DFT results

ordered Si0.5Ge0.5 (I-4m2), neutral germanium-site vacancy (V_Ge) (next to 4 Si), 30-atom cell, Si-rich | DFT-LDA (remark: doubtful: it includes the strain energy of another functional's geometry) | formation energy E_f: 4.15 eV
ordered ZrSn0.5Ge0.5SiN4 (Pm) | MACE-MPA-0+D3(BJ) (machine-learned potential) | average volume per atom: 13.6 Å³ per atom
ordered Zn2Sn0.5Si0.5O4 (I-4), neutral zinc-site vacancy (V_Zn), 28-atom cell | DFT (PBEsol) | mean outward displacement of first-shell atoms from the defect site: 0.096 Å | greatest distance moved by any host atom: 0.223 Å
YIn3Al4O12 (R3) | MACE-MPA-0 (machine-learned potential) | Voigt–Reuss–Hill shear modulus: 82.17 GPa | Young's modulus E in the Hill approximation: 214.2 GPa | highest Γ-point phonon frequency of the simulation cell: 682.9 cm-1 | mixing enthalpy with respect to R32 InAlO3 and R32 YAlO3: 0.414 meV per atom
Au2CoSn (P4mm) | MS2 (remark: doubtful: the cell isn't fully relaxed) | average volume per atom: 16.8 Å³ per atom
Mg3Zn2O5 (C2/m), neutral Zn vacancy, 30-atom cell, from the pure elements | SevenNet-l3i5 (machine-learned potential) | formation energy E_f: 4.10 eV
metallic silver (001), 4.0 Å film | PET-OMAD-S (machine-learned potential) | surface energy γ: 1.17 J/m^2 [experiment: Ag (Fm-3m): mean surface energy 1.14 J/m² (crystal-vapor)]
geikielite (magnesium titanium trioxide), (0001) surface, 9.2 Å film | r²SCAN+rVV10 | surface energy γ: 1.40 J/m^2
VGeH (P-6m2) | AM05 | average volume per atom: 10.3 Å³ per atom
Li2GeWO6 (11-20) (R-3), 10.1 Å film | HSE06@PBE | ionization potential (IP): 7.91 eV
ordered PtPdGe0.5Sn0.5 (Pmmm), indium on the palladium site (In_Pd), 12.5% In | DFT (PBE) | density of states N(E) averaged over approximately E_F ± 0.4 eV: 0.339 states/eV per atom
NbNiAl2 (I-4m2) | DFT (PBEsol) | density of states N(E) averaged over approximately E_F ± 0.4 eV: 0.812 states/eV per atom
β-Si3N4 (P63/m), (0001) surface, 7.3 Å film | PBEsol+D3(BJ) | ionization potential (IP): 5.71 eV
Sr2SnTiO6 (P4/mmm) | MACE-MPA-0 (machine-learned potential) | elastic stiffness coefficient c44: 87.13 GPa
stannic selenide (Fd-3m) | DFT (PBE) | formation enthalpy: -0.33 eV per atom [experiment: SnSe2 (P-3m1): formation enthalpy -125 kJ/mol (298 K)]
vanadium(II) selenide (11-20) (P6_3/mmc), 3.6 Å film | DFT (PBEsol) (remark: not the ground state) | mean nearest-neighbor separation: 2.487 Å | slab thickness between the outermost nuclei: 2.520 Å | closest atom–atom distance: 2.487 Å